First-principles data

trigonal TaWS4 in P-3m1, As_S center (site 4 of 4), with 4.17% arsenic / r2SCAN+D3(BJ) / a: 3.247 Å / unit-cell parameter c: 24.71 Å / mean distance between the dopant and its 3 nearest neighbours: 2.600 Å / relative change in mean atomic volume: 0.480 %
shandite-type Pd3Pb2S2, As_Pb center (6-fold site), with 12.5% arsenic / GGA-PBEsol / a: 5.968 Å / unit-cell parameter c: 13.51 Å / mean distance between the dopant and its 6 nearest neighbours: 2.647 Å / relative change in mean atomic volume: -1.325 %
tetragonal lead zirconate titanate 50/50 (Pb2ZrTiO6) in I4mm / GGA-PBEsol / a: 5.669 Å / unit-cell parameter c: 8.297 Å / theoretical density: 8.090 g/cm3 / mean NN distance: 2.051 Å / mean nearest-neighbour (NN) distance of lead for a coordination number of 8: 2.704 Å
tetragonal Zr2HCl in P-4m2, Hf_Zr center, 1 of 16 replaced / GGA-PBE / a: 3.213 Å / unit-cell parameter c: 6.634 Å / mean distance between the dopant and its 2 nearest neighbours: 1.983 Å / relative change in mean atomic volume: -0.090 %
rhombohedral Ti4AlN5 in R-3m, O_N center (site 1 of 3), with 20% oxygen / GGA-PBE / a: 2.981 Å / unit-cell parameter c: 36.98 Å / mean distance between the dopant and its 6 nearest neighbours: 2.217 Å / relative change in mean atomic volume: 0.955 %
orthorhombic VW2N3 in Amm2, Sn_W center (site 1 of 2), with 25% tin / r²SCAN / a: 2.852 Å / cell length b: 2.866 Å / unit-cell parameter c: 14.81 Å / mean distance between the dopant and its 6 nearest neighbours: 2.244 Å / relative change in mean atomic volume: 4.358 %
trigonal Ti3Nb3Al2C4 in P-3m1 / GGA-PBE / a: 3.104 Å / unit-cell parameter c: 18.93 Å
2H-niobium(IV) sulfide in P6_3/mmc / PBE+D3(BJ) / a: 3.302 Å / unit-cell parameter c: 11.88 Å / theoretical density: 4.651 g/cm3 / mean NN distance: 2.465 Å / average layer spacing d_avg: 5.938 Å; vs expt.: a = 3.31, c = 11.89 Å (2H), density = 4.41 g/cm³ (hexagonal)
rhombohedral diantimony trisulfide (Sb2S3) in R-3m / PBE+D3(BJ) / a: 3.877 Å / unit-cell parameter c: 27.10 Å / theoretical density: 4.797 g/cm3 / mean NN distance: 2.703 Å / average layer spacing d_avg: 9.034 Å; vs expt.: Sb2S3 (stibnite, Pnma): density = 4.56 g/cm³
orthorhombic TiPdSi2 in Pmc2_1 / GGA-PBEsol / a: 3.727 Å / cell length b: 4.756 Å / unit-cell parameter c: 6.527 Å / theoretical density: 6.041 g/cm3 / mean NN distance: 2.440 Å / minimum nearest-neighbour distance: 2.433 Å
tetragonal CaMnF4 in I4/mcm / GGA-PBE / a: 5.460 Å / unit-cell parameter c: 10.81 Å
Si2GeSn in P-4m2, Pb substituting for Sn, under +2.4% of biaxial strain in the (001) plane, 12.5% Pb / DFT-LDA / a: 4.144 Å / unit-cell parameter c: 5.648 Å / mean distance between the dopant and its 4 nearest neighbours: 2.615 Å / relative change in mean atomic volume: 0.398 %
SnSiS2Se2, sheet / GGA-PBE / a: 3.587 Å / cell length b: 6.270 Å / mean NN distance: 2.453 Å / vertical height h between the lowest and highest atoms: 2.961 Å / mean nearest-neighbour (NN) distance of selenium for a coordination number of 3: 2.588 Å
Ga2Al2AsSb3 in R3m, Cd substituting for Al (site 1 of 2), 1 in 8 / GGA-PBEsol / a: 4.260 Å / unit-cell parameter c: 42.26 Å / mean distance between the dopant and its 4 nearest neighbours: 2.730 Å / relative change in mean atomic volume: 0.579 %
monoclinic YGaAlN3 in P2_1 / GGA-PBE / a: 5.858 Å / cell length b: 5.225 Å / unit-cell parameter c: 5.910 Å / theoretical density: 4.811 g/cm3 / mean NN distance: 1.973 Å / angle β between the conventional lattice vectors a and c: 119.7 deg
perovskite potassium trifluoromagnesate in Pm-3m, Cu_Mg center, with 25% copper / r²SCAN / a: 3.985 Å / mean distance between the dopant and its 6 nearest neighbours: 2.017 Å / relative change in mean atomic volume: 1.087 %